DFT results

Task: estimate the r2SCAN meta-GGA result for a Ga atom (bonded to 4 O; 3.98 Å from the defect) at an O vacancy (charge +2; the missing O was bonded to 2 Ga and 2 Zn; nearest metals Ga at 2.1 Å, Ga at 2.3 Å, Zn at 2.4 Å, Zn at 2.7 Å and Ga at 3.6 Å) in amorphous Ga-Zn oxide (Ga:Zn = 2:1) (remark: such values missed their lab check; a learned potential made the glass; the sign means little, as η is near 1).
Answer: C_Q(⁷¹Ga) 17.7 MHz and electric field gradient asymmetry parameter 0.90